compound & space group & system & theory & result \\
\hline
Ti2TaSn & P42/mmc & -1% biaxial strain in the (001) plane & HSE06 hybrid DFT & density of states within about 0.2 eV of the Fermi energy 1.315 states/eV per atom; elastic strain energy 3.029 meV per atom; ⟨σ$_{∥}$⟩ (tension positive) -2.676 GPa \\
Cu$_{2}$Y$_{2}$Cd & P4/mbm, No. 127 & constrained to the MgY$_{2}$Cu$_{2}$ lattice & HSE06 hybrid DFT & density of states within about 0.2 eV of the Fermi energy 0.789 states/eV per atom \\